First-principles data

DFT-PBEsol predicts that the band of the symmetric Si-Cl stretch of Cl bonded to Si (mixed with the Si-Si stretch of Si bonded to three Cl and Si; motion of the slab's own bonds; one mode per cell) at the reacting site after the step Si-H* + SiCl4 → Si-SiCl3* + HCl on Si(100)-(2×1), with one H on each dimer atom (1.2 nm² cell) (remark: the product may have lower forms) has an average interatomic distance in the bonds that stretch of 2.055 Å. r²SCAN+rVV10 predicts that the band of the Si-O stretch of OH bonded to Si (one mode per cell) at the reacting site after the step O-H* + HfCl4 → O-HfCl3* + HCl on (101) face of α-cristobalite SiO2 bearing 2.4 –OSi(CH3)3 and 2.4 –OH groups per square nanometer (A_cell = 1.6 nm²) (remark: one of several forms of this termination; the product may have lower forms) has an average interatomic distance in the bonds that stretch of 1.618 Å and a Cartesian IFC between the bonded atoms in the bond direction of 28.3 eV/Å². r²SCAN+rVV10 gives the band of the O-H stretch of OH bonded to two Hf (the lower in wavenumber of 2 such; one mode per cell) at the reacting site before the step O-H* + O-HfCl3* → (O)2HfCl2* + HCl (earlier: HfCl4 binds at O-H and loses Cl as HCl) on a-HfO2 terminated by OH at an areal density of 6.7 nm⁻² (A_cell = 1.2 nm²) (remark: one small patch, and a learned potential made the glass) an average interatomic distance in the bonds that stretch of 0.965 Å and a Cartesian IFC between the bonded atoms in the bond direction of 47.8 eV/Å². r²SCAN+rVV10 predicts that the band of the antisymmetric Ru-O stretch of O bonded to Hf and three Ru (2 modes per cell) at the reacting site after the step Hf(NMe2)4 → Hf(NMe2)3* + NMe2* on Ru(0001), with a quarter layer of O in hcp hollows (2×2) (1.0 nm² cell) (remark: the product may have lower forms) has an average interatomic distance in the bonds that stretch of 2.099 Å, a Cartesian IFC between the bonded atoms in the bond direction of 5.5 eV/Å² and a band composition (share of the assigned motion) of 45 %. rev-vdW-DF2 gives the band of the Si-N stretch of NH2 bonded to Si (one mode per cell) at the reacting site after the step N-H* + SiMe3Cl → N-SiMe2Cl* + CH4 on (0001) surface of β-Si3N4 bearing 6.0 NH2 and 6.0 NH per square nanometer (A_cell = 1.5 nm²) (remark: the product may have lower forms) an average interatomic distance in the bonds that stretch of 1.736 Å. DFT-PBEsol predicts that the band of the Ga-O stretch of OH bonded to Ga (one mode per cell) at the reacting site after the step O-H* + SiMe3(NMe2) → O-SiMe3* + HNMe2 on a-InGaZnO4 terminated by OH at an areal density of 6.9 nm⁻² (A_cell = 1.2 nm²) (remark: one small patch, and a learned potential made the glass; the product may have lower forms) has an average interatomic distance in the bonds that stretch of 1.830 Å. DFT-PBEsol gives the band of the antisymmetric C-H stretch of CH3 bonded to Si (2 modes per cell) at the reacting site after the step SiH3CH3(g) → SiH2CH3* + H* (at the two atoms of one dimer (bare Ge and bare Ge)) on adsorbate-free Ge(001)-(2x1) (A_cell = 2.6 nm²) (remark: the product may have lower forms) an average interatomic distance in the bonds that stretch of 1.103 Å. r²SCAN+rVV10 predicts that the band of the symmetric N-H stretch of NH2 bonded to Mo and N (one mode per cell) at the reacting site after the step N2H4 → NHNH2* + H* (N2H4 dissociates at a bond to H) on uncovered (110) face of molybdenum (A_cell = 1.1 nm²) (remark: the product may have lower forms) has an average interatomic distance in the bonds that stretch of 1.021 Å and a Cartesian IFC between the bonded atoms in the bond direction of 38.1 eV/Å². rev-vdW-DF2 predicts that the band of the symmetric C-H stretch of CH3 bonded to C (one mode per cell) at the reacting site after the step Ru(EtCp)2 → C14H17Ru* + H* (Ru(EtCp)2 dissociates at a C-H bond of an ethyl's CH3) on (2×2)-O/Ir(111), 0.25 ML in fcc hollow sites (A_cell = 1.0 nm²) (remark: the product may have lower forms) has an average interatomic distance in the bonds that stretch of 1.103 Å. r²SCAN+rVV10 gives the band of the Ga-O stretch of OH bonded to Ga (4 modes per cell) at the reacting site before the step O-H* + SiMe3(NMe2) → O-SiMe3* + HNMe2 on GaAs(110) with OH and H coadsorbed one per site on all first-layer Ga and As atoms respectively (A_cell = 1.4 nm²) an average interatomic distance in the bonds that stretch of 1.823 Å and a Cartesian IFC between the bonded atoms in the bond direction of 17.1 eV/Å².